Computed values

sulvanite copper niobium selenide (P-43m) / r2SCAN, at 300 K with vibrations / volume at 300 K with vibrations by r2SCAN: 23.01 Å³ per atom
Mn3Co20B6 (Fm-3m) / r2SCAN, at 300 K with vibrations / volume at 300 K with vibrations by r2SCAN: 9.94 Å³ per atom